r²SCAN gives the monoclinic Co3 Ni8(113) surface (C2/m, monoclinic) (outermost layer Co3 Ni8, subsurface Co3 Ni8) an isotropic part of the surface stress tensor (positive for tension) of 2.2 N/m.